Calculations on hydrolysis of the Ge–O bond of Ge(OH)2F-OSiH3 (a cluster model of SiGe oxide) in aqueous solution (pure water, 3 explicit water molecules added, via the associative pathway) with ωB97M-V/SMD//B3LYP-D4 (remark: this method missed its lab check) yield a Gibbs energy of the product complex relative to the separated reactants (25 °C) of 16.3 kJ/mol. Calculations on aqueous-phase scission of the silicon–oxygen bond in SiF3-OSiH3 (a molecular model for SiO2) by the HF2⁻ ion (3 additional explicit water molecules, 1 M etchant, associative mechanism) with r2SCAN-D4/SMD//B3LYP-D4 (remark: this method missed its lab check) yield a Gibbs energy of the product complex relative to the separated reactants (25 °C) of -47.7 kJ/mol. Calculations on the aqueous cleavage of the Si-O bond of Si(OPO(OH)2)(OSiH3)2-OSiH3 (a cluster model of SiO2) by HF (3 further explicit waters, etchant at 1 mol/L, associative path) with ωB97M-V/SMD//B3LYP-D4 (remark: this method missed its lab check) yield a Gibbs energy of the product complex relative to the separated reactants (25 °C) of -11.4 kJ/mol. Calculations on the aqueous cleavage of the Ta-O bond of TaO(OH)2-OTaO(OH)2 (a cluster model of Ta2O5) by acetic acid (3 further explicit waters, etchant at 1 mol/L, a path on which the metal first binds the new group) with ωB97M-V/C-PCM//B3LYP-D4 (remark: this method missed its lab check; includes the metal's uptake of water; the metal may hold too few waters; forms with a further bridge, which can be much lower, were left out) yield a Gibbs energy of the product complex relative to the separated reactants (25 °C) of -91.0 kJ/mol. With ωB97M-V/C-PCM//B3LYP-D4, we obtain for the wet-etch step in which aqueous F⁻ together with NH4⁺ breaks the Si-Ge bond of Si(GeH3)(OH)2-GeH3 (cluster model for SiGe) (associative mechanism, 3 additional explicit waters, preformed etchant complex at 1 mol/L) (remark: this method missed its lab check) a Gibbs energy of the product complex relative to the separated reactants (25 °C) of -75.5 kJ/mol. With ωB97M-V/C-PCM//B3LYP-D4, we obtain for the aqueous cleavage of the Si-O bond of Si(OH)3-OAl(OH)3⁻ (a cluster model of a silicate of Al) by HF2⁻ (3 additional explicit water molecules, 1 M etchant, associative mechanism) (remark: this method missed its lab check; continuum solvation is poor at so high a charge; includes the metal's uptake of water; the metal may hold too few waters; forms with a further bridge, which can be much lower, were left out) a Gibbs energy of the product complex relative to the separated reactants (25 °C) of 13.3 kJ/mol. Calculations on the joint attack of HF and H3O⁺ on Si(OH)3-OSn(OH)3 (a cluster representing tin silicate) that breaks the Si–O bond in water (associative mechanism, 3 additional explicit waters, preformed etchant complex at 1 mol/L) with ωB97M-V/SMD//B3LYP-D4 (remark: this method missed its lab check; includes the metal's uptake of water; the metal may hold too few waters; forms with a further bridge, which can be much lower, were left out) yield a Gibbs energy of the product complex relative to the separated reactants (25 °C) of -65.2 kJ/mol. Calculations on Y-O bond breaking by H3PO4(aq) in Y2O3 modeled as an YCl2(H2O)-OY(OH)2(H2O) cluster (with 3 extra explicit water molecules and 1 M etchant, route where the new group first attaches to the metal) with LC-ωPBE-D3(BJ)/SMD//B3LYP-D4 (remark: this method missed its lab check; includes the metal's uptake of water; the metal may hold too few waters; forms with a further bridge, which can be much lower, were left out) yield a Gibbs energy of the product complex relative to the separated reactants (25 °C) of -143.5 kJ/mol. With ωB97M-V/SMD//B3LYP-D4, we obtain for the cleavage of the Ti–O bond by aqueous F⁻ in the TiF3-OTi(OH)3 cluster model of TiO2 (with 3 extra explicit water molecules and 1 M etchant, route where the new group first attaches to the metal) (remark: this method missed its lab check; includes the metal's uptake of water; the metal may hold too few waters; forms with a further bridge, which can be much lower, were left out) a Gibbs energy of the product complex relative to the separated reactants (25 °C) of -27.4 kJ/mol. Calculations on the aqueous cleavage of the Zr-O bond of Zr(OH)3-OSi(OH)3 (a cluster model of a silicate of Zr) by F⁻ (3 further explicit waters, etchant at 1 mol/L, a path on which the metal first binds the new group) with r2SCAN-D4/SMD//B3LYP-D4 (remark: this method missed its lab check; includes the metal's uptake of water; the metal may hold too few waters; forms with a further bridge, which can be much lower, were left out) yield a Gibbs energy of the product complex relative to the separated reactants (25 °C) of -31.6 kJ/mol. Calculations on the oxidative attack of Br2 on the Ga–As bond of the GaCl2(H2O)–AsH2 cluster model of GaAs in water (3 extra explicit H2O, [etchant] = 1 M, multistep oxidation pathway) with ωB97M-V/SMD//B3LYP-D4 (remark: this method missed its lab check; includes the metal's uptake of water; the metal may hold too few waters) yield a Gibbs energy of the product complex relative to the separated reactants (25 °C) of -198.3 kJ/mol. With ωB97M-V/SMD//B3LYP-D4, we obtain for aqueous-phase Si–Ge bond scission in the SiGe cluster model Si(GeH3)(OH)2-GeH3 by HF in the presence of acetic acid (associative mechanism, 3 additional explicit waters, preformed etchant complex at 1 mol/L) (remark: this method missed its lab check) a Gibbs energy of the product complex relative to the separated reactants (25 °C) of -97.7 kJ/mol. Calculations on the cleavage of the Si–Si bond in the Si cluster model Si(SiH3)(OH)2-SiH3 by aqueous F⁻ (3 additional explicit water molecules, 1 M etchant, associative mechanism) with PBE0-D3(BJ)/SMD//B3LYP-D4 (remark: this method missed its lab check) yield a Gibbs energy of the product complex relative to the separated reactants (25 °C) of -70.7 kJ/mol. With r2SCAN-D4/SMD//B3LYP-D4, we obtain for the aqueous cleavage of the Si-Si bond of SiH2-SiH2 in the ring SiH2(SiH2)4 (a cluster model of amorphous silicon) by F⁻ (3 further explicit waters, etchant at 1 mol/L, associative path) (remark: this method missed its lab check) a Gibbs energy of the product complex relative to the separated reactants (25 °C) of -28.1 kJ/mol. Calculations on Si–O bond scission in Si(OSiH3)(OH)F-OSiH3, a molecular model of SiO2, via acidic hydrolysis with H3O⁺ in water (3 additional explicit water molecules, 1 M etchant, associative mechanism) with PBE0-D3(BJ)/SMD//B3LYP-D4 (remark: this method missed its lab check; probably too high, as the hydronium must stay beside the bond) yield a Gibbs energy of the product complex relative to the separated reactants (25 °C) of 44.2 kJ/mol. With LC-ωPBE-D3(BJ)/SMD//B3LYP-D4, we obtain for the cleavage of the Si–Ge bond by aqueous F⁻ in the SiH2(OH)-Ge(SiH3)3 cluster model of SiGe (3 additional explicit water molecules, 1 M etchant, associative mechanism) (remark: this method missed its lab check) a Gibbs energy of the product complex relative to the separated reactants (25 °C) of -20.5 kJ/mol.